First-principles data

r²SCANh gives TaLiCs<sub>2</sub>O<sub>4</sub> (#29) a high-frequency relative permittivity of 2.91, a lowest optical phonon frequency at Γ of -12 cm^-1 and a maximum phonon frequency ω<sub>max</sub> at Γ (with NAC) of 867 cm^-1. DFT (r2SCAN) predicts that Ba6PdTi2O11 (Immm) (gap: HSE06, wavelength: 589, thickness: 500) has a computed Kane parameter E<sub>p</sub> for the transition across the lowest direct bandgap of 0.00 eV. DFT (r2SCAN) gives Mo<sub>6</sub>ZrS<sub>8</sub> (#1) a computed Kane parameter E<sub>p</sub> for the transition across the lowest direct bandgap of 0.05 eV. r²SCAN+rVV10 predicts that ScAsSe<sub>2</sub>S (#176) has a m<sub>h</sub>* along the heaviest direction of 0.65 m_0, a VB1–VB2 splitting at the VBM of 0.53 eV, a minimum splitting between the top two valence bands near the VBM of 0.29 eV and a depth of the highest opposite-spin valence state below the valence band maximum of 0.00 eV. DFT (r2SCAN) gives Mo<sub>4</sub>Ti<sub>3</sub>C<sub>7</sub> (#160) a 300 K resistivity of 8-nm-wide square nanowires from r2SCAN, corrected for spin-orbit interaction where applicable of 47.8 μΩ·cm, an electron Drude lifetime τ<sub>D</sub> at T = 300 K from r2SCAN, with spin–orbit correction if any of 30.2 fs, a phonon contribution to the resistivity at 77 K from Ziman's formula with the r2SCAN functional and any spin-orbit coupling (SOC) correction of 1.43 μΩ·cm, a plasma frequency ω<sub>p</sub> (r²SCAN, with any spin-orbit correction) of 2.30 eV, a phonon-limited TCR at 300 K of 0.512 % per K and a resistivity anisotropy ρ<sub>max</sub>/ρ<sub>min</sub> (r2SCAN, with any spin-orbit correction) of 6.18. HSEsol predicts that FOOF (O<sub>2</sub>F<sub>2</sub>) (#5) has a cell volume per atom of 20 Å³ per atom. DFT (r2SCAN) predicts that ZrHf<sub>3</sub>C<sub>4</sub> (#65) has a ρ of 11.09 g/cm3, an energy relative to competing phases of 3 meV atom⁻¹, an atomization energy per atom of 7.97 eV/atom and a N(E<sub>F</sub>) of 0.11 per eV per atom. r²SCAN+U predicts that Mn<sub>2</sub>SrO<sub>3</sub> (#36) has a ρ of 4.43 g/cm3. an optimally tuned hybrid with spin-orbit coupling gives Mg<sub>3</sub>K<sub>2</sub>Te<sub>4</sub> (#6) a computed VBM–CBM gap of 3.9 eV. DFT (r2SCAN) gives AlV2N3 (R-3m) a total magnetic moment per atom of 0.0 μB per atom. DFT (r2SCAN) gives the (103) surface of Cu6Al2Si (Immm) a surface energy γ of 0.9 J/m². DFT (r2SCAN) predicts that LiAl<sub>4</sub>O<sub>8</sub>H<sub>3</sub> (#6) has a cell volume per atom of 8 Å³ per atom.